Simulation summary

We ran rev-vdW-DF2 on a 4-layer stack of WSe2 in AbA BcB AbA BcB stacking (sites lettered from the bottom, anions in capitals, doped by two symmetric gates, carriers at 300 K, atoms held fixed) (remark: not checked against measurements) and found that its fraction of the added charge held by layer 1 from the bottom with the stack doped to 3×10¹³ holes per cm² is 0.18, its fraction of the added charge held by layer 2 from the bottom with the stack doped to 3×10¹³ holes per cm² is 0.33, its fraction of the added charge held by layer 3 from the bottom with the stack doped to 3×10¹³ holes per cm² is 0.27, its fraction of the added charge held by layer 4 from the bottom with the stack doped to 3×10¹³ holes per cm² is 0.22, its fraction of the added charge held by layer 1 from the bottom with the stack doped to 1×10¹³ holes per cm² is 0.12 and its fraction of the added charge held by layer 2 from the bottom with the stack doped to 1×10¹³ holes per cm² is 0.41.